First-principles data

compound  space group  functional  300 K resistivity of 8-nm-wide square nanowires calculated with the r²SCAN functional [micro-ohm cm]
Tb2BeAl2B7  Amm2  r2SCAN  14.4